Calculated properties

formula; case; method; remark; result
the gas-phase dissociative electron attachment e⁻ + RhH2F → RhH2 + F⁻; -; ωB97M-V//ωB97X-D3(BJ); "not checked against measurements; a species has a lower, rearranged form"; thermochemical threshold Eth(0 K) 0.30 eV
amorphous oxide with a metal composition of In:Ga:Zn = 10:1:1; "O atom (bonded to 3 In and 1 Zn; 3.91 Å from the defect) at an O vacancy (charge 0; the missing O was bonded to 4 In; nearest metals In at 2.0 Å, In at 2.0 Å, In at 2.5 Å, In at 3.0 Å and Zn at 3.4 Å)"; r2SCAN; "such values missed their lab check; a learned potential made the glass; it may ionize in a larger cell"; "¹⁷O quadrupolar coupling constant C_Q -2.45 MHz; asymmetry ηQ of the quadrupole coupling tensor 0.67"